{"formula": "(Ca, Mo)-codoped t-HfO2 (P42/nmc) with dopants on 3.12% and 3.12% of cation sites, respectively", "case": "stress-free, one quasi-random Hf30CaMoO64 cell", "xc": "r2SCAN+rVV10", "average volume per cation [Å^3]": 33.25}
{"formula": "Pca21 ZrO2 with N replacing 3.12% of the anions and F replacing 3.12% of the anions", "case": "stress-free, Zr32O60N2F2 cell, uniform polarization reversal with the polar and spacer layers swapping roles", "xc": "r2SCAN+rVV10", "saddle-point volume per cation site [Å^3]": 34.27, "computed E_g (at the transition state) [eV]": 3.94}
{"formula": "wurtzite-structure ZnO with 25% of its cation sites occupied by Cd", "case": "(0001) film at -3% biaxial strain, one quasi-random Zn36Cd12O48 cell, lowest unconstrained path found for polarization reversal in 48 formula units", "xc": "r2SCAN+rVV10", "saddle-point volume per cation site [Å^3]": 25.16, "lattice parameter ratio c/a of the transition-state structure": 1.741, "computed E_g (at the transition state) [eV]": 0.67}
{"formula": "HfO2:Er (Pca2₁, 6.25% cation-site substitution, 1.56% of O sites vacant for charge balance)", "case": "(111) film at +2% biaxial strain, one quasi-random Hf30Er2O63 cell, uniform polarization reversal with oxygen crossing the cation planes, through Pbcm", "xc": "r2SCAN+rVV10", "remark": "4f levels left out", "saddle-point volume per cation site [Å^3]": 33.64, "computed E_g (at the transition state) [eV]": 3.85}
{"formula": "rock salt-type ZnO:Co (8.33% of cations)", "case": "stress-free, one quasi-random Zn44Co4O48 cell", "xc": "r2SCAN+rVV10", "average volume per cation [Å^3]": 19.22, "net spin magnetic moment of the simulation cell, parallel initial spins [Bohr magnetons]": 12}
{"formula": "layered hexagonal (held flat) AlN with Sr on 4.17% of the cation sites and Hf on 4.17% of the cation sites", "case": "stress-free, one quasi-random Al44Sr2Hf2N48 cell", "xc": "r2SCAN+rVV10", "average volume per cation [Å^3]": 20.55, "axial ratio": 1.267}
{"formula": "polar orthorhombic (Pca21) ZrO2 with La on 6.25% of the cation sites and Nb on 6.25% of the cation sites", "case": "(001) film at -2% biaxial strain, one quasi-random Zr28La2Nb2O64 cell, uniform polarization reversal with the polar and spacer layers swapping roles", "xc": "r2SCAN+rVV10", "saddle-point volume per cation site [Å^3]": 33.62, "computed E_g (at the transition state) [eV]": 3.55}
{"formula": "antipolar Pbca phase of Hf0.5Zr0.5O2 with Sc substituted on 12.5% of the cation sites and 3.12% of the O sites vacant for charge compensation", "case": "clamped to the polar phase's (111) plane at -2% biaxial strain, in its own lowest orientation, one quasi-random Hf14Zr14Sc4O62 cell", "xc": "r2SCAN+rVV10", "average volume per cation [Å^3]": 32.55, "σ_in-plane, mean (+ tensile, − compressive) [GPa]": -7.6}
{"formula": "zb-Al0.75Sc0.25N:Zn,Hf with Zn on 2.08% and Hf on 2.08% of cation sites", "case": "stress-free, one quasi-random Al34Sc12HfZnN48 cell", "xc": "r2SCAN+rVV10", "average volume per cation [Å^3]": 22.87}
{"formula": "polar orthorhombic (Pca21) ZrO2 with uncompensated vacancies on 3.12% of the O sites", "case": "clamped to the polar phase's (111) plane at -2% biaxial strain, in its own lowest orientation, Zr32O62 cell", "xc": "r2SCAN+rVV10", "average volume per cation [Å^3]": 32.93, "σ_in-plane, mean (+ tensile, − compressive) [GPa]": -8.4}
{"formula": "polar orthorhombic (Pca21) HfO2 with Be on 3.12% of the cation sites and compensating vacancies on 1.56% of the O sites", "case": "(001) film at 0% biaxial strain, one quasi-random Hf31BeO63 cell, uniform polarization reversal with oxygen crossing the cation planes, through Pbcm", "xc": "r2SCAN+rVV10", "saddle-point volume per cation site [Å^3]": 32.17, "computed E_g (at the transition state) [eV]": 3.72}
{"formula": "polar orthorhombic (Pca21) ZrO2 with Nd on 6.25% of the cation sites and compensating vacancies on 1.56% of the O sites", "case": "(111) film at +2% biaxial strain, one quasi-random Zr30Nd2O63 cell", "xc": "r2SCAN+rVV10", "average volume per cation [Å^3]": 35.20, "mean polar displacement of the anions from their fluorite sites [Å]": 0.246, "σ_in-plane, mean (+ tensile, − compressive) [GPa]": 5.7}
{"formula": "polar orthorhombic (Pca21) ZrO2 with Si on 3.12% of the cation sites and Ce on 3.12% of the cation sites", "case": "stress-free, one quasi-random Zr30SiCeO64 cell, uniform polarization reversal through the tetragonal structure", "xc": "r2SCAN+rVV10", "saddle-point volume per cation site [Å^3]": 34.22, "computed E_g (at the transition state) [eV]": 2.44}
{"formula": "La-doped Pbcn HfO2 (6.25 cat.% La) with compensating O vacancies on 1.56% of O sites", "case": "clamped to the polar phase's (001) plane at -3% biaxial strain, in its own lowest orientation, one quasi-random Hf30La2O63 cell", "xc": "r2SCAN+rVV10", "average volume per cation [Å^3]": 36.00, "σ_in-plane, mean (+ tensile, − compressive) [GPa]": -6.4}
{"formula": "antipolar orthorhombic (Pbca) Hf0.5Zr0.5O2 with Al on 6.25% of the cation sites and P on 6.25% of the cation sites", "case": "stress-free, one quasi-random Hf14Zr14Al2P2O64 cell", "xc": "r2SCAN+rVV10", "average volume per cation [Å^3]": 32.91}
{"formula": "Pca2₁ ZrO2 with Ca on 6.25% and Mo on 6.25% of the cation sites", "case": "stress-free, one quasi-random Zr28Ca2Mo2O64 cell, lowest unconstrained path found for polarization reversal in 32 formula units", "xc": "r2SCAN+rVV10", "saddle-point volume per cation site [Å^3]": 34.40, "computed E_g (at the transition state) [eV]": 2.38}